{"compound": "[1-210]-tilt (10-12) symmetric grain boundary in hexagonal close-packed rhenium", "method": "DFT (PBEsol)", "remark": "the same calculation in r2SCAN missed its lab check", "σGB (grain boundary energy) [J m-2]": 0.707}
{"compound": "asymmetric 41.0° grain boundary (1 -11 7)/(3 -3 1) (Σ57) in fluorite NiSi2", "method": "DFT (PBEsol)", "remark": "not checked against measurements", "grain boundary formation energy [J m-2]": 0.98}